hexagonal Sc2AlN (P63/mmc) by optB86b-vdW → formation enthalpy -1.26 eV/atom
NiCdGa (Amm2) by DFT (r2SCAN) → formation enthalpy -0.13 eV/atom
cubic Rb2NaBaF6 (Fm-3m) by mBEEF → formation enthalpy -2.90 eV/atom
tetragonal YSbOS2 (P4/nmm) by HSE06+D3(BJ) → formation enthalpy -1.94 eV/atom
ScAlGa (I4/mmm) by hybrid DFT (HSE06) (remark: doubtful: it includes the strain energy of another functional's geometry) → formation enthalpy -0.57 eV/atom
orthorhombic SrCa2Ga4 (Immm) by MS-PBEl → formation enthalpy -0.46 eV/atom
monoclinic Ag3NbS2TeSe (Cm) by optB88-vdW (remark: doubtful: it includes the strain energy of another functional's geometry) → formation enthalpy -0.42 eV/atom
tetragonal TaVMn4Ga2 (I4/mmm) by DFT (LDA) (remark: doubtful: it includes the strain energy of another functional's geometry) → formation enthalpy 0.00 eV/atom
rhombohedral Hf2AlC (R-3m) by DFT (r2SCAN) → formation enthalpy -0.76 eV/atom
AlIn2Te2S2 (Cm) by DFT (PBEsol) → formation enthalpy -0.46 eV/atom
hexagonal YAu2Zn3 (P6/mmm) by r2SCAN+rVV10 → formation enthalpy -0.54 eV/atom
Pb2SnBr6 (R-3m) by r2SCAN+rVV10 → formation enthalpy -1.15 eV/atom
monoclinic Sc2YN3 (P21/m) by DFT (LDA) (remark: doubtful: it includes the strain energy of another functional's geometry) → formation enthalpy -2.20 eV/atom
tetragonal AcSBr (P4/nmm) by r2SCAN+SOC → formation enthalpy -2.55 eV/atom
monoclinic Ga3Al2Sb5 (C2) by DFT (r2SCAN) → formation enthalpy -0.25 eV/atom
tetragonal Li6SbAs (P4/nmm), m/n superlattice, m = 2, n = 2 by DFT (PBEsol) → formation enthalpy -0.66 eV/atom
orthorhombic SrZnInSi2 (Imm2) by rSCAN → formation enthalpy -0.18 eV/atom
cubic VIr (Pm-3m) by hybrid DFT (HSE06) → formation enthalpy -0.50 eV/atom
orthorhombic HfVPt2 (Imma) by OFR2 → formation enthalpy -0.62 eV/atom
tetragonal BaPdPbSi2 (I4mm) by hybrid DFT (HSE06) → formation enthalpy -0.44 eV/atom
monoclinic Ta2CdCl6 (C2/m) by DFT (LDA) (remark: doubtful: it includes the strain energy of another functional's geometry) → formation enthalpy -1.18 eV/atom
monoclinic Sr2LaNbO6 (C2/m) by hybrid DFT (HSE06) → formation enthalpy -3.16 eV/atom
monoclinic YClI2 (C2/m) by r2SCAN+D3(BJ) → formation enthalpy -2.16 eV/atom
hexagonal KLuPo2 (P63/mmc) by DFT (r2SCAN) → formation enthalpy -1.30 eV/atom
rhombohedral NaScTiPbO6 (R3) by DFT (r2SCAN) → formation enthalpy -2.54 eV/atom
tetragonal Pd4GeSi (P4/mmm) by r2SCAN-L → formation enthalpy -0.46 eV/atom
trigonal GeGaAsTe (P3m1) by RPA@r2SCAN → formation enthalpy -0.20 eV/atom
orthorhombic HfRhNiCu (Pmmm) by WC → formation enthalpy -0.56 eV/atom
orthorhombic Y2CoGe (Amm2) by DFT (r2SCAN) → formation enthalpy -0.51 eV/atom
tetragonal La5ScIn2N2 (I4/mmm) by r2SCAN+SOC → formation enthalpy -1.04 eV/atom
tetragonal Rb2SCl4I2 (I4/mmm) by DFT (PBEsol) → formation enthalpy -1.03 eV/atom
MgCd2HgSe4 (Amm2) by DFT (r2SCAN) → formation enthalpy -0.81 eV/atom